{"compound": "MgGa₂SnAs₄", "space_group": "I4̄", "method": "r2SCAN+rVV10", "atomic volume [Å3/atom]": 25}
{"compound": "TmRh₄Ge₂", "space_group": "Pnma", "method": "r²SCAN", "atomic volume [Å3/atom]": 15}